DFT results

* Rh [Fm-3m], Cl-O pair (Cl on Rh's site and interstitial O), 108-site supercell: PBEsol on rescaled r2SCAN geometries (remark: not checked against measurements; the interaction reaches far, so further shells and periodic images may matter; only an order of magnitude, with no vibrational entropy) equilibrium log₁₀[c<sub>pair</sub>/(c<sub>1</sub> c<sub>2</sub>)] in dilute solution at 100 °C (c<sub>1</sub> and c<sub>2</sub> for unpaired atoms, all concentrations per host atom) 14.2, equilibrium log₁₀[c<sub>pair</sub>/(c<sub>1</sub> c<sub>2</sub>)] in dilute solution at 400 °C (c<sub>1</sub> and c<sub>2</sub> for unpaired atoms, all concentrations per host atom) 7.5
* Mo [Im-3m], F-F pair (F off-centre on a vacant Mo site), supercell with 108 lattice sites: PBEsol on rescaled r2SCAN geometries (remark: not checked against measurements; may include binding to the vacancy beside F; the two sharing one site, which wasn't tried, may be lower; the interaction reaches far, so further shells and periodic images may matter; only an order of magnitude, with no vibrational entropy) equilibrium log₁₀[c<sub>pair</sub>/(c<sub>1</sub> c<sub>2</sub>)] in dilute solution at 100 °C (c<sub>1</sub> and c<sub>2</sub> for unpaired atoms, all concentrations per host atom) 26.7, equilibrium log₁₀[c<sub>pair</sub>/(c<sub>1</sub> c<sub>2</sub>)] in dilute solution at 400 °C (c<sub>1</sub> and c<sub>2</sub> for unpaired atoms, all concentrations per host atom) 14.6
* Ir [Fm-3m], Al-F pair (Al on Ir's site and F off-centre on a vacant Ir site), supercell with 108 lattice sites: RPBE on rescaled r2SCAN geometries (remark: not checked against measurements; may include binding to the vacancy beside F; only an order of magnitude, with no vibrational entropy) equilibrium log₁₀[c<sub>pair</sub>/(c<sub>1</sub> c<sub>2</sub>)] in dilute solution at 100 °C (c<sub>1</sub> and c<sub>2</sub> for unpaired atoms, all concentrations per host atom) 12.8, equilibrium log₁₀[c<sub>pair</sub>/(c<sub>1</sub> c<sub>2</sub>)] in dilute solution at 400 °C (c<sub>1</sub> and c<sub>2</sub> for unpaired atoms, all concentrations per host atom) 7.3
* Al [Fm-3m], F-N pair (F off-centre on a vacant Al site and interstitial N), 108-site supercell: PBEsol on rescaled r2SCAN geometries (remark: not checked against measurements; may include binding to the vacancy beside F; the interaction reaches far, so further shells and periodic images may matter; only an order of magnitude, with no vibrational entropy) equilibrium log₁₀[c<sub>pair</sub>/(c<sub>1</sub> c<sub>2</sub>)] in dilute solution at 100 °C (c<sub>1</sub> and c<sub>2</sub> for unpaired atoms, all concentrations per host atom) 4.6
* Co [Fm-3m], Mn-H pair (Mn on Co's site and interstitial H), supercell with 108 lattice sites: DFT (r2SCAN) (remark: not checked against measurements; r2SCAN overstates cobalt's moment; only an order of magnitude, with no vibrational entropy) equilibrium log₁₀[c<sub>pair</sub>/(c<sub>1</sub> c<sub>2</sub>)] in dilute solution at 100 °C (c<sub>1</sub> and c<sub>2</sub> for unpaired atoms, all concentrations per host atom) 2.2, equilibrium log₁₀[c<sub>pair</sub>/(c<sub>1</sub> c<sub>2</sub>)] in dilute solution at 400 °C (c<sub>1</sub> and c<sub>2</sub> for unpaired atoms, all concentrations per host atom) 1.8